Calculated properties

With HISS, we obtain for the neutral hydrogen interstitial in SnGe4Si9 [R3m] (42 atoms per supercell) a DOS near EF (about ±0.4 eV) of 0.072 states/eV per atom.
Calculations on Al substituting for Cd in Mg2CdHgSe4 [P3m1] (1 in 4) with PBEsol (remark: doubtful) yield a substitution energy of 0.19 eV.
Calculations on Pd4Au [Immm] with PBEsol yield a DOS near EF (about ±0.4 eV) of 1.532 states/eV per atom.
Calculations on a sheet of BSe [R3m] (1 layer) with HSE06+D3 (remark: doubtful) yield an electron effective mass of 0.28 m₀.